Simulation summary

BaMgF4, (010) film, about 7 Å thick, with H for the outermost F | HISS | electron affinity 1.65 eV
SnGe2Si3C2 in Pm | r2SCAN meta-GGA | mean distance from Ge to its nearest neighbour 2.104 Å | mean distance from Sn to its nearest neighbour 2.198 Å